Calculated properties

Q: What does rev-vdW-DF2 give for K2Hg3Pb2S8 (space group C2)?
A: The effective mass of electrons is 0.49 m_0.

Q: What does revPBE give for rock salt NbC?
A: The density of states within about 0.2 eV of the Fermi energy is 0.377 states/eV per atom, the average electron speed at the Fermi level is 7.949 10⁵ m/s, the G_Hill is 200.5 GPa, the Young's modulus (Voigt–Reuss–Hill average) is 491.4 GPa, the elastic tensor component C11 is 650.4 GPa and the elastic tensor component C12 is 122.1 GPa.
Measurements on NbC (Fm-3m) find a shear modulus of 167 GPa (average shear modulus), a Young's modulus of 580 GPa, a C11 of 620 GPa (rock salt, single crystal) and a C12 of 200 GPa (rock salt, single crystal).